DFT results

With HSE06 hybrid DFT, we obtain for Se incorporated on Ge or Si sites at the boundary between the Si0.75Ge0.25 layer and the underlying Si(001) (2D concentration of 1.69×10¹⁴ atoms per cm²) (remark: the alloy is an ordered stand-in) an energy with respect to the main interfacial site when replacing Si in the silicon interior of 0.05 eV, an E_rel (substitutional, Si atomic layer 3, main interface site = 0) of 0.05 eV, a site energy when replacing germanium in the second atomic layer of Si0.75Ge0.25, with the main interface site taken as zero of 0.00 eV and an energy at the Ge site in bulk Si0.75Ge0.25 relative to the main interface site of -0.01 eV.
With r2SCAN meta-GGA, we obtain for NiSi0.5Ge0.5(10-1)/Si0.5Ge0.5(111) interface with In substituted for Ge or Si (2D concentration of 1.88×10¹⁴ atoms per cm²) (remark: an idealized interface; this method failed its lab check) a site energy when replacing germanium in the second atomic layer of NiSi0.5Ge0.5, with the main interface site taken as zero of 0.18 eV and an energy at the Ge site in bulk NiSi0.5Ge0.5 relative to the main interface site of 0.65 eV.
Calculations on Cu as an interstitial at the interface of GaAs on Ge(110) (1.46×10¹⁴ per cm²) with r2SCAN meta-GGA (remark: another sort of site lies lower) yield a ΔE (main interface site → interstitial site in Ge interior) of 0.02 eV, an energy with respect to the main interfacial site when replacing Ge in the germanium interior of -0.46 eV, a substitutional impurity energy in the first atomic plane of germanium, referenced to the principal interfacial site of -0.58 eV, an E_rel of the interface interstitial vs. the main interface site of 0.00 eV and a ΔE (interstitial in GaAs interior minus main interface site) of 0.22 eV.
With r2SCAN meta-GGA, we obtain for H as an interstitial at the interface of AlN on GaN(0001) (2.85×10¹⁴ per cm²) a ΔE (interstitial in GaN interior minus main interface site) of 0.01 eV, an E_rel of the interface interstitial vs. the main interface site of 0.00 eV and a ΔE (interstitial in AlN interior minus main interface site) of 0.00 eV.
With r2SCAN meta-GGA, we obtain for substitutional W on the Ti site at the TiSi(001)/Si(111) interface (2D concentration of 1.95×10¹⁴ atoms per cm²) (remark: the contact is strongly strained; an idealized interface; this method failed its lab check) a ΔE (main interface site → interstitial site in Si interior) of 3.52 eV, an energy change on moving the impurity from the main interface site to the Ti site in the first atomic layer of TiSi of 0.76 eV, a site energy when replacing titanium in the second atomic layer of TiSi, with the main interface site taken as zero of 0.00 eV, an E_rel (replacing Ti, TiSi atomic layer 3, ref. main interface site) of 0.12 eV and an energy at the Ti site in bulk TiSi relative to the main interface site of 0.23 eV.
Calculations on (212)-oriented NiSi contact on (001)-oriented silicon, with carbon substituted for silicon at the interface (2D concentration of 1.69×10¹⁴ atoms per cm²) with r2SCAN meta-GGA (remark: another sort of site lies lower; the contact is strongly strained; an idealized interface; this method failed its lab check) yield an energy at the Si site in bulk NiSi relative to the main interface site of 2.29 eV and an energy at the Ni site in bulk NiSi relative to the main interface site of 0.82 eV.
With r2SCAN meta-GGA, we obtain for S_Ge or S_Si at the Si0.5Ge0.5/Ge(001) heterointerface (2D concentration of 1.55×10¹⁴ atoms per cm²) (remark: the alloy is an ordered stand-in) an energy with respect to the main interfacial site when replacing Ge in the germanium interior of 0.26 eV, an energy at the substitutional site in the sixth Ge atomic layer relative to the main interface site of 0.26 eV, an E_rel (substitutional, Ge atomic layer 3, main interface site = 0) of 0.25 eV, a substitutional impurity energy in the first atomic plane of germanium, referenced to the principal interfacial site of 0.17 eV, an E_rel of the interface interstitial vs. the main interface site of -0.01 eV and an energy change on moving the impurity from the main interface site to the Ge site in the first atomic layer of Si0.5Ge0.5 of 0.03 eV.
With HSE06 hybrid DFT, we obtain for (212)-oriented NiGe contact on (001)-oriented germanium, with sulfur substituted for germanium at the interface (2D concentration of 1.55×10¹⁴ atoms per cm²) (remark: a nearly equal site gives another shift; the contact is strongly strained; an idealized interface; the same calculation in r2SCAN failed its lab check) an energy with respect to the main interfacial site when replacing Ge in the germanium interior of 1.78 eV, an E_rel (substitutional, Ge atomic layer 3, main interface site = 0) of 0.57 eV, a substitutional impurity energy in the first atomic plane of germanium, referenced to the principal interfacial site of 0.00 eV and an energy at the Ge site in bulk NiGe relative to the main interface site of 0.60 eV.
With r2SCAN meta-GGA, we obtain for the hydrogen interstitial defect at the interface formed by Si0.75Ge0.25 on the (110) face of silicon (2D concentration of 1.19×10¹⁴ atoms per cm²) (remark: the alloy is an ordered stand-in) a ΔE (main interface site → interstitial site in Si interior) of 0.00 eV, an E_rel of the interface interstitial vs. the main interface site of 0.00 eV and a ΔE (interstitial in Si0.75Ge0.25 interior minus main interface site) of 0.02 eV.
Calculations on Sc_Al or Sc_In at the In0.5Al0.5As/InP(001) interface (2D concentration of 1.43×10¹⁴ atoms per cm²) with HSE06 hybrid DFT yield an energy at the In site in bulk InP relative to the main interface site of 0.01 eV, an E_rel (replacing In, InP atomic layer 3, ref. main interface site) of 0.00 eV and an energy at the Al site in bulk In0.5Al0.5As relative to the main interface site of 0.21 eV.
Calculations on Cl_i at the C54-TiSi2(311)/Si(111) interface (2D concentration of 1.3×10¹⁴ atoms per cm²) with HSE06 hybrid DFT (remark: another sort of site lies lower; the contact is strongly strained; an idealized interface; the same calculation in r2SCAN failed its lab check) yield a ΔE (main interface site → interstitial site in Si interior) of 1.82 eV, an energy difference ΔE (substitutional site in the 2nd Si atomic plane minus main interfacial site) of -1.02 eV, an E_rel of the interface interstitial vs. the main interface site of 0.00 eV and an energy of the impurity on an interstitial site within the C54-phase TiSi2 interior, measured from the main interface site of 3.55 eV.
Calculations on Na as an interstitial at the interface of Ge on Si(111) (1.95×10¹⁴ per cm²) with r2SCAN meta-GGA yield a ΔE (main interface site → interstitial site in Si interior) of 0.22 eV, an E_rel of the interface interstitial vs. the main interface site of 0.00 eV and a ΔE (main interface site → interstitial site in Ge interior) of 0.06 eV.